Crystal; Space group; System; Method; Remark; Energy relative to the ferromagnetic start [meV per Fe atom]
LaFe2; Fd-3m; no spin; DFT (LDA); doubtful: it includes the strain energy of another functional's geometry; 124.9
BiPFe2O6; R3m; no spin; DFT (PBEsol); doubtful; 290.4
BiFeO₃; R3c; ferromagnetic (0001) planes stacked antiferromagnetically; DFT (r2SCAN); doubtful: it includes the strain energy of another functional's geometry; -622.4
FeYAsS; P4/nmm; spin-restricted; SCAN; doubtful: it includes the strain energy of another functional's geometry; 412.6
Pb₂FeNbO₆; Pmm2; ferromagnetic (010) planes stacked antiferromagnetically; LAK; doubtful: it includes the strain energy of another functional's geometry; -363.4
LuFe₂O₄; R3̄m; spin-restricted; DFT (r2SCAN); doubtful: it includes the strain energy of another functional's geometry; 1707
NbFe₆Ge₆; P6/mmm; ferromagnetic (0001) planes stacked antiferromagnetically; r²SCAN+rVV10; doubtful: it includes the strain energy of another functional's geometry; -31.29
ZnFe2Se4; Fd-3m; spins alternating (001) planes; DFT (PBEsol); doubtful: it includes the strain energy of another functional's geometry; -15.69
Fe₂AsBr; P6̄m2; spin-restricted; optB88-vdW; doubtful: it includes the strain energy of another functional's geometry; 347.1
Sr₂Fe₂O₅; P4/mmm; spin-restricted; DFT (PBEsol); doubtful: it includes the strain energy of another functional's geometry; 919.3
L10 FePd; -; ferromagnetic (110) planes stacked antiferromagnetically; r²SCAN+rVV10; doubtful: it includes the strain energy of another functional's geometry; 367.3
SnFeGe; Ima2; no spin; DFT (LDA); -; 168.6
InFeO₃; R3c; spin-restricted; DFT (r2SCAN); doubtful: it includes the strain energy of another functional's geometry; 472.1
FeNbAs₂Cl₂; P6̄m2; spin-restricted; DFT (r2SCAN); doubtful: it includes the strain energy of another functional's geometry; 173.2
CuAl2-type FeSn₂; -; ferromagnetic (001) planes stacked antiferromagnetically; WC; doubtful: it includes the strain energy of another functional's geometry; 182.3
BaFe₂P₂I₂; Immm; spin-restricted; DFT (LDA); doubtful: it includes the strain energy of another functional's geometry; 41.27
Ba₂FeTaO₆; P4/mmm; spin-restricted; DFT (PBEsol); doubtful: it includes the strain energy of another functional's geometry; 1124
hematite (Fe₂O₃); -; spin-restricted; DFT (LDA); doubtful: it includes the strain energy of another functional's geometry; -658.0
L12 Fe3Al; Pm-3m; no spin; WC; doubtful: it includes the strain energy of another functional's geometry; 323.1